Computed values

According to HSE06, the Zr₃SnO₈ (211) surface (space group P4̄3m) (outermost layer O (out of ZrSnO₂), subsurface O, a half-occupied layer of O and 2 Zr, from the bulk band edges) has an E_vac − E_CBM of 2.88 eV.

At the HSE06 level, S vacancy in Dy4Te3S4 (space group C2/m) (site 4g at 0 0.28 0) (remark: further charges may be stable; 4f levels left out) shows a (2+/0) level relative to the valence band maximum of 1.50 eV, a (2+/0) level's depth below the conduction band minimum of 0.57 eV, a (0/2−) level relative to the valence band maximum of 1.93 eV and a (0/2−) level's depth below the conduction band minimum of 0.14 eV.

At the r²SCAN level, the LaPd₂Ge (101) surface (space group Pnma) (outermost layer La, subsurface La and Ge) shows a surface formation energy of 1.06 J m⁻².

According to HSE06, the T2-MgAl₂C₂ (101̄1) surface (outermost layer Al, subsurface C, from the bulk band edges) has a valence band maximum below the vacuum level of 3.86 eV.